Calculated properties

[r2SCAN+rVV10] KCs2SbCl6 in P2_1/c, 121Sb Mössbauer spectrum: isomer shift against InSb (Sb) = -10.93 mm/s, quadrupole coupling (Sb) = 0.15 mm/s, field gradient Vzz (Sb) = -0.33 ×10²¹ V/m², field gradient's asymmetry (Sb) = 0.82
[r2SCAN] Cu2TiSb (copper titanium antimonide) in P4/mmm, 121Sb Mössbauer spectrum: isomer shift against InSb (Sb) = 1.67 mm/s, quadrupole coupling (Sb) = -9.75 mm/s, field gradient Vzz (Sb) = 22.2 ×10²¹ V/m², field gradient's asymmetry (Sb) = 0.00
[r2SCAN] Pd8B2Sb in C2/m, 121Sb Mössbauer spectrum: isomer shift against InSb (Sb) = 1.48 mm/s, quadrupole coupling (Sb) = -3.45 mm/s, field gradient Vzz (Sb) = 7.88 ×10²¹ V/m², field gradient's asymmetry (Sb) = 0.72
[r2SCAN] Rh6Cu5Sb (rhodium copper antimonide) in Cmmm, 121Sb Mössbauer spectrum: isomer shift against InSb (Sb) = 3.18 mm/s, quadrupole coupling (Sb) = 1.22 mm/s, field gradient Vzz (Sb) = -2.79 ×10²¹ V/m², field gradient's asymmetry (Sb) = 0.52
[r2SCAN+rVV10] LiRbSb2Cl8 in P-1, 121Sb Mössbauer spectrum: isomer shift against InSb (Sb) = -7.09 mm/s, quadrupole coupling (Sb) = 7.43 mm/s, field gradient Vzz (Sb) = -16.9 ×10²¹ V/m², field gradient's asymmetry (Sb) = 0.56
[r2SCAN] Au6InSb in P4/mmm, 121Sb Mössbauer spectrum: isomer shift against InSb (Sb) = -3.44 mm/s, quadrupole coupling (Sb) = -1.84 mm/s, field gradient Vzz (Sb) = 4.20 ×10²¹ V/m², field gradient's asymmetry (Sb) = 0.00
[r2SCAN] InNi2SbO6 in R3, 121Sb Mössbauer spectrum: isomer shift against InSb (Sb) = 7.20 mm/s, quadrupole coupling (Sb) = -0.84 mm/s, field gradient Vzz (Sb) = 1.92 ×10²¹ V/m², field gradient's asymmetry (Sb) = 0.00
[r2SCAN] Ag5Sb (silver antimonide) in C2/m, 121Sb Mössbauer spectrum: isomer shift against InSb (Sb) = -1.65 mm/s, quadrupole coupling (Sb) = 1.65 mm/s, field gradient Vzz (Sb) = -3.77 ×10²¹ V/m², field gradient's asymmetry (Sb) = 0.06
[r2SCAN+rVV10] Ra2SbI in R-3m, 121Sb Mössbauer spectrum: isomer shift against InSb (Sb) = 1.13 mm/s, quadrupole coupling (Sb) = -1.88 mm/s, field gradient Vzz (Sb) = 4.28 ×10²¹ V/m², field gradient's asymmetry (Sb) = 0.00
[r2SCAN+rVV10] LaPtSb (lanthanum platinum antimonide) in P6_3/mmc, 121Sb Mössbauer spectrum: isomer shift against InSb (Sb) = 2.13 mm/s, quadrupole coupling (Sb) = 6.36 mm/s, field gradient Vzz (Sb) = -14.5 ×10²¹ V/m², field gradient's asymmetry (Sb) = 0.00
[r2SCAN] KSbS2O8 in P2_1/c, 121Sb Mössbauer spectrum: isomer shift against InSb (Sb) = -6.84 mm/s, quadrupole coupling (Sb) = 12.95 mm/s, field gradient Vzz (Sb) = -29.5 ×10²¹ V/m², field gradient's asymmetry (Sb) = 0.08
[r2SCAN] Ru2Sb2O7 in Fd-3m, 121Sb Mössbauer spectrum: isomer shift against InSb (Sb) = -7.36 mm/s, quadrupole coupling (Sb) = -2.82 mm/s, field gradient Vzz (Sb) = 6.42 ×10²¹ V/m², field gradient's asymmetry (Sb) = 0.00
[r2SCAN] NbNi6Sb (niobium nickel antimonide) in Pmm2, 121Sb Mössbauer spectrum: isomer shift against InSb (Sb) = 3.98 mm/s, quadrupole coupling (Sb) = -0.66 mm/s, field gradient Vzz (Sb) = 1.50 ×10²¹ V/m², field gradient's asymmetry (Sb) = 0.34
[r2SCAN] ZnPd7Sb2As2 in I4/mmm, 121Sb Mössbauer spectrum: isomer shift against InSb (Sb) = -1.56 mm/s, quadrupole coupling (Sb) = 3.01 mm/s, field gradient Vzz (Sb) = -6.86 ×10²¹ V/m², field gradient's asymmetry (Sb) = 0.00
[r2SCAN] IrLaSbO in P4/nmm, 121Sb Mössbauer spectrum: isomer shift against InSb (Sb) = 1.42 mm/s, quadrupole coupling (Sb) = 4.26 mm/s, field gradient Vzz (Sb) = -9.72 ×10²¹ V/m², field gradient's asymmetry (Sb) = 0.00
[r2SCAN+rVV10] La5SbSe4 in Immm, 121Sb Mössbauer spectrum: isomer shift against InSb (Sb) = 1.13 mm/s, quadrupole coupling (Sb) = 0.72 mm/s, field gradient Vzz (Sb) = -1.63 ×10²¹ V/m², field gradient's asymmetry (Sb) = 0.72
[r2SCAN+rVV10] KMgSb in P4/nmm, 121Sb Mössbauer spectrum: isomer shift against InSb (Sb) = 1.25 mm/s, quadrupole coupling (Sb) = -0.60 mm/s, field gradient Vzz (Sb) = 1.37 ×10²¹ V/m², field gradient's asymmetry (Sb) = 0.00
[r2SCAN] Ni8Pt2Sb (nickel platinum antimonide) in C2/m, 121Sb Mössbauer spectrum: isomer shift against InSb (Sb) = 3.17 mm/s, quadrupole coupling (Sb) = 0.83 mm/s, field gradient Vzz (Sb) = 1.89 ×10²¹ V/m², field gradient's asymmetry (Sb) = 1
[r2SCAN+rVV10] MnSbSe2Cl in C2/m, 121Sb Mössbauer spectrum: isomer shift against InSb (Sb) = -6.08 mm/s, quadrupole coupling (Sb) = 7.30 mm/s, field gradient Vzz (Sb) = -16.7 ×10²¹ V/m², field gradient's asymmetry (Sb) = 0.09
[r2SCAN] Rh2TiSb (rhodium titanium antimonide) in I4/mmm, 121Sb Mössbauer spectrum: isomer shift against InSb (Sb) = 3.18 mm/s, quadrupole coupling (Sb) = -4.95 mm/s, field gradient Vzz (Sb) = 11.3 ×10²¹ V/m², field gradient's asymmetry (Sb) = 0.04
[r2SCAN] Pd8AgSb2 (palladium silver antimonide) in Immm, 121Sb Mössbauer spectrum: isomer shift against InSb (Sb) = 1.82 mm/s, quadrupole coupling (Sb) = -0.95 mm/s, field gradient Vzz (Sb) = 2.17 ×10²¹ V/m², field gradient's asymmetry (Sb) = 0.79
[r2SCAN+rVV10] Ca3SbP in Pmma, 121Sb Mössbauer spectrum: isomer shift against InSb (Sb) = 1.52 mm/s, quadrupole coupling (Sb) = -3.97 mm/s, field gradient Vzz (Sb) = 9.05 ×10²¹ V/m², field gradient's asymmetry (Sb) = 0.92
[r2SCAN] Au7In2SnSb2 (gold indium tin antimonide) in C2/m, 121Sb Mössbauer spectrum: isomer shift against InSb (Sb) = -2.28 mm/s, quadrupole coupling (Sb) = -4.45 mm/s, field gradient Vzz (Sb) = 10.2 ×10²¹ V/m², field gradient's asymmetry (Sb) = 0.47
[r2SCAN] CsSbBrF3 in P-1, 121Sb Mössbauer spectrum: isomer shift against InSb (Sb) = -5.58 mm/s, quadrupole coupling (Sb) = 13.84 mm/s, field gradient Vzz (Sb) = -31.6 ×10²¹ V/m², field gradient's asymmetry (Sb) = 0.19